Co at the Rh Σ11 (113) symmetric tilt GB with [1-10] tilt axis (fcc), solute concentration at the boundary of 1 atom/0.84 nm² / DFT (r2SCAN) (remark: this method missed its lab check) / lowest segregation energy, referenced to a substitutional site in bulk Rh (negative values favour segregation) -0.09 eV